DFT results

An H atom (neighbours Ga at 1.55 Å (which has 4 O), Zn at 2.11 Å (4 O); nearest O at 2.28 and 2.48 Å) at interstitial H (charge -1; as H on metal; nearest metals Ga at 1.5 Å, Zn at 2.1 Å, Ga at 2.7 Å, Zn at 2.9 Å and Ga at 3.1 Å) in amorphous Ga-Zn mixed oxide with a molar Ga-to-Zn ratio of 1:1 was studied in HSE06 on r2SCAN geometries (remark: such values missed their lab check, which had only other elements; a learned potential made the glass; usually not the lowest form at this charge; includes a lasting rearrangement of the glass), where its C_Q(²H) equals 0.088 MHz and its quadrupolar asymmetry parameter ηQ equals 0.05.